Computed values

clean (110) surface of tungsten, H2 adsorbed on a full inhibitor layer of 1,3-dimethylimidazol-2-ylidene (bound by IMe → C5H7N2* + ½ H2; 3.4 per nm²), cell footprint 1.48 nm²
functional: r2SCAN+rVV10
shortest H–C distance between the molecule and the surface (H in the molecule, C in the surface): 3.03 angstrom
Bader net charge of the adsorbate: -0.01 e

a-SiO₂ slab with 4.1 surface OH per nm², reaction O-H* + HfCp(NMe2)3 → O-Hf(C5H5)(NMe2)2* + HNMe2 (HfCp(NMe2)3 = (cyclopentadienyl)tris(dimethylamido)hafnium) at a full inhibitor layer of (dimethylamino)dimethyl(octyl)silane (bound by SiMe2(nOct)(NMe2) + H* → SiC10H23* + C2H7N; 2.8 per nm²), less one molecule per cell,, surface cell area 1.45 nm², p = 10 Pa
functional: transition-state theory on optB88-vdW//r2SCAN+rVV10
remark: not checked against measurements; an unconfirmed saddle; one patch of a glass that a learned potential made; the reference layer relaxed to a lower form; the slab has a lower form; with estimated vibrations
Arrhenius E_a of the reaction from the adsorbed state at 250 °C: 1.11 eV
log10[k(250 °C)/s⁻¹] for the adsorbed precursor state reacting: -1.4
log10 of the reverse rate constant in s⁻¹ at 250 °C: 6.3
log10 of the probability of reaction per gas-surface collision at 250 °C: -9.9

Ru(0001)-(2×2)-O (0.25 ML, hcp sites), MoCl5 adsorbed on a full inhibitor layer of aniline (bound by aniline → C6H6N* + ½ H2; 4.0 per nm²), surface cell area 1.76 nm², p = 10 Pa
functional: transition-state theory on optB88-vdW//r2SCAN+rVV10
remark: not checked against measurements; each molecule is taken to wait as the bound ion; the adsorbed precursor is ionized, so this holds only at about one per cell; with estimated vibrations
log10 of the equilibrium fractional coverage of the molecular (non-dissociated) precursor state at 400 °C, ignoring its reactions: -2.1

hydroxyl-covered (1̄11) face of monoclinic-phase HfO₂ with 2.3 singly coordinated and 2.3 bridging OH species per nm², reaction O-H* + MoF6 → O-MoF5* + HF (with that O pulled off the surface), cell footprint 1.31 nm²
functional: ωB97M-V//r2SCAN+rVV10
remark: r2SCAN+rVV10 missed its lab check on barriers; a lower path may exist; includes a rearrangement of the surface; the adsorbed and transition states count from slightly different forms of the surface; the adsorbed molecule has a nearly broken bond
barrier height measured from the adsorbed state: 0.73 eV

TiN(111) terminated by a full O overlayer where the next N plane would sit, with one H per three O, reaction O-H* + Hf(MeCp)2Me2 → O-Hf(MeCp)2Me* + CH4 (Hf(MeCp)2Me2 = dimethylbis(methylcyclopentadienyl)hafnium), surface cell area 1.62 nm², p = 10 Pa
functional: transition-state theory on r2SCAN+rVV10
remark: this method missed its lab check on sticking probabilities; a higher saddle may lie on the way
log10(r_net / s⁻¹) per site at 150 °C, competing reactions neglected: 2.9
log10(r_net / s⁻¹) per site at 250 °C, competing reactions neglected: 2.1
log10(r_net / s⁻¹) per site at 350 °C, competing reactions neglected: 1.5
log10(r_net / s⁻¹) per site at 450 °C, competing reactions neglected: 1.1

clean (111) surface of copper, HfCl4 adsorbed on a full inhibitor layer of imidazole (bound by imidazole → C3H3N2* + ½ H2; 6.1 per nm²), less one molecule per cell,, surface cell area 1.48 nm², p = 10 Pa
functional: transition-state theory on rev-vdW-DF2//r2SCAN+rVV10
remark: not checked against measurements; with estimated vibrations
log10 of the equilibrium fractional coverage of the molecular (non-dissociated) precursor state at 250 °C, ignoring its reactions: -6.5

a-Si₃N₄ with 4.3 NH₂/nm² and 4.3 NH/nm², (1,3-cyclohexadiene)(methylcyclopentadienyl)iridium adsorbed, cell footprint 1.16 nm²
functional: rev-vdW-DF2//r2SCAN+rVV10
remark: not checked against measurements; one patch of a glass that a learned potential made; the slab has a lower form
E_ads of the molecule (negative = bound): -0.82 eV

bare Mo(110), reaction AlCl3 → AlCl2* + Cl* at a full inhibitor layer of aniline (bound by aniline → C6H6N* + ½ H2; 2.6 per nm²), 1.54 nm² cell
functional: r2SCAN+rVV10
remark: the inhibitors move aside, over an unknown barrier
Al–Cl distance of the forming or breaking bond in the activated complex: 2.66 angstrom
Al–Mo distance of the forming or breaking bond in the activated complex: 3.10 angstrom
Cl–Mo distance of the forming or breaking bond in the activated complex: 2.62 angstrom

bare amorphous Al2O3, reaction Mo(PhEt)2 → Mo(PhEt)* + PhEt (Mo(PhEt)2 = bis(ethylbenzene)molybdenum), 1.11 nm² cell
functional: r2SCAN+rVV10
remark: not checked against measurements; one patch of a glass that a learned potential made
reaction energy to the fully separated products, referenced to the separated reactants: 0.04 eV

Si(100)-(2×1), with one H on each dimer atom, carrying the product of RuO4 → RuO3* + O* (with further changes of bonds, opening one of the surface's Si-Si bonds, with one of its O inserted into a bond of the surface), reaction RuO(μ-O)2* + H2 → RuH(OH)(μ-O)2*, surface cell area 1.18 nm², p = 10 Pa
functional: transition-state theory on optB88-vdW//r2SCAN+rVV10
remark: not checked against measurements; its electronic state is in doubt; other bonds change too; the precursor's own reaction is doubtful; the reference surface relaxed to a lower form; the surface rearranged as it relaxed
log10 of the reverse rate constant in s⁻¹ at 250 °C: 3.4